DFT results

Task: estimate the DD-PBE0 on HSE06 geometries result for Al on Hf's site next to Sc on Hf's site in monoclinic HfO2 (space group P21/c) (charge -1, spin 1/2, about C1 symmetry, nucleus: O with 3 Hf at 2.10 to 2.14 Å and 1 O at 2.16 Å, 2.16 Å from the atom with the most spin) (remark: this charge is never the stable one).
Answer: Fermi contact hyperfine coupling a_iso of ¹⁷O -69.2 MHz, ¹⁷O anisotropic hfi parameter (A∥ − a)/2 -59.6 MHz, oxygen-17 quadrupole coupling constant (QCC) -4.66 MHz and local spin population from Voronoi analysis 0.357 electrons